First-principles data

Compound	Symmetry	System	Functional	Remark	Result	experimental value
Ca1 Nd3 Sc4 Te8	#166	(01-12) surface plane	DFT (r2SCAN)	-	surface energy γ 0.42 J m⁻²	-
barium molybdate(VI)	#14	-	r2SCAN+U	-	G 26 GPa; E-modulus 67 GPa	-
Ba1 F1 N3	#129	-	hybrid DFT (HSE06)	-	calculated min. direct gap 5.85 eV; mass per unit volume 3.90 g cm⁻³	-
TiAl4	I4/m	-	DFT (r2SCAN)	-	mass per unit volume 3.26 g cm⁻³; decomposition energy ΔE_d (compound minus competing phases) 120 meV/atom; energy of cohesion 4.04 eV per atom; electronic density of states at the Fermi level N(E_F) 0.65 per eV per atom	-
Hf3 O1 S5	#8	-	r2SCAN+rVV10	-	ΔE_f -2.07 eV per atom	-
In3SnO6	R3	-	DFT (r2SCAN)	-	polarised reflectance contrast ΔR at 633 nm 2 points; mean imaginary relative permittivity ε″ due to interband transitions in the 800–2500 nm range 0.9; spectrally averaged (700–1350 nm) volume-normalised absorption of a small nanosphere in water 38.1 μm² per μm³; spectrally averaged (400–700 nm) volume-normalised absorption of a small nanosphere in water 2.9 μm² per μm³	-
Rb2SiO3	P63/m	-	DFT (r2SCAN)	-	ΔE_f -2.33 eV per atom	Rb2SiO3 (phase not stated): formation enthalpy -2.648 eV/atom (298 K)
Pt5Si3	Imm2	-	DFT (r2SCAN)	-	cell volume per atom 16.6 Å³/atom	-
rutile SnO2	P42/mnm	-	r2SCAN+rVV10	-	magnetic moment per atom 0.00 μ_B/atom	-
Fe3 Ni2	#139	-	G0W0@PBEsol	-	excited-electron lifetime at 2 eV from one-shot GW on top of PBEsol 3.3 fs; hot-electron inelastic scattering length at 2 eV by G0W0 starting from PBEsol 1.1 nm; hot-electron inelastic scattering length at 5 eV by G0W0 starting from PBEsol 1.3 nm; G0W0/PBEsol hot-hole lifetime at 2 eV 2.0 fs; hole λ_inel (2 eV, G₀W₀ on PBEsol) 0.4 nm; majority-to-minority electron IMFP ratio λ↑/λ↓ at 2 eV from G₀W₀ with a PBEsol starting point 22.3	-
PbSn3O8	P2	carriers: both	hybrid DFT (HSE06)	or more	minimum vertical separation between the two lowest conduction bands near the CBM (HSE06) 3 eV	-
Y2CrSbO7	Imma	-	a learned potential, at 300 K with vibrations, on a structure that the potential relaxed and DFT didn't	-	MLIP atomic volume at 300 K with phonon contributions 11.96 Å³/atom	-
Cr2 Nb1 O14 Sb1 Y4	#12	-	r2SCAN+U	-	calculated band gap 1.44 eV	-
LiMoO2	R-3m	temperature: 300, grain: 20	r2SCAN+U	without scattering by spins	largest eigenvalue of κ_lat (r2SCAN+U, phonon BTE, T = 300 K) 7.98 W m⁻¹ K⁻¹; average lattice thermal conductivity of the isotopically pure crystal at 300 K (BTE, r2SCAN+U) 6.88 W m⁻¹ K⁻¹; BTE-calculated LTC along the a axis at 300 K using r2SCAN+U 7.98 W m⁻¹ K⁻¹; r2SCAN+U phonon thermal conductivity in the b direction at 300 K from the Boltzmann transport equation 7.98 W m⁻¹ K⁻¹; lattice thermal conductivity along the c axis at 300 K (BTE, r2SCAN+U) 4.32 W m⁻¹ K⁻¹	-
K1 Mo2 Te3 W1	#11	-	DFT (r2SCAN)	-	incompressibility 31 GPa	-
L12 Ni3Ge	-	(110) surface plane	DFT (r2SCAN)	-	work function 4.69 eV	-
hafnium titanate	#29	-	hybrid DFT (HSE06)	-	calculated min. direct gap 4.39 eV; calculated SOC-corrected band gap 4.39 eV	HfTiO4 (orthorhombic, Pbcn): optical gap 3.42 eV (film, as deposited, indirect allowed transition, XPS Hf:Ti 0.48:0.52, optical absorption)
Co1 Li1 Mg6 O18 Ta4	#143	(10-14) surface plane, NM calculation	r2SCAN+rVV10	may be polar	surface energy γ 1.89 J m⁻²	-
Co1 Ni1 Si1	#12	NM calculation	DFT (r2SCAN)	-	mass per unit volume 7.75 g cm⁻³; energy of cohesion 5.02 eV per atom; electronic density of states at the Fermi level N(E_F) 0.639 per eV per atom	-
Ga3 Ho14 Ni3	#137	-	DFT (r2SCAN)	-	cell volume per atom 24.7 Å³/atom	-
Ca1 N1 Sr1	#160	-	DFT (r2SCAN)	-	cell volume per atom 26.7 Å³/atom	-
La2 O5 V1	#62	temperature: 300	r2SCAN+U	without scattering by spins	largest eigenvalue of κ_lat (r2SCAN+U, phonon BTE, T = 300 K) 3.45 W m⁻¹ K⁻¹; average lattice thermal conductivity of the isotopically pure crystal at 300 K (BTE, r2SCAN+U) 2.75 W m⁻¹ K⁻¹; BTE-calculated LTC along the a axis at 300 K using r2SCAN+U 2.21 W m⁻¹ K⁻¹; r2SCAN+U phonon thermal conductivity in the b direction at 300 K from the Boltzmann transport equation 3.45 W m⁻¹ K⁻¹; lattice thermal conductivity along the c axis at 300 K (BTE, r2SCAN+U) 2.59 W m⁻¹ K⁻¹	-
O16 Sr2 Zr7	#2	-	hybrid DFT (HSE06)	-	calculated min. direct gap 5.40 eV; calculated SOC-corrected band gap 5.26 eV	-
Al1 Fe1 K2 O4	#82	-	r2SCAN+U	-	magnetic moment per atom 0.00 μ_B/atom	-